Computed values

crystal, system, theory, dipole moment μ [D]
gaseous Si2H6, name: disilane, ωB97M-V without VV10//ωB97X-D3(BJ), 0.00